Simulation summary

| Compound | Space group | Functional | Formation energy [eV per atom] |
|---|---|---|---|
| CsMg4Sb3 | P4/mmm | r²SCAN | -0.64 |